DFT results

With r2SCAN, we obtain for a Zn atom (bonded to 4 O at 1.91 to 2.02 Å) (the higher in coupling of 2 such) in amorphous In-Ga-Zn oxide (In:Ga:Zn = 1:3:6) (defect-free, quenched sample 1) (remark: such values missed their lab check; a learned potential made the glass; the sign means little, as η is near 1) a quadrupole coupling C_Q of ⁶⁷Zn of 16.8 MHz and a field-gradient asymmetry η of 0.96.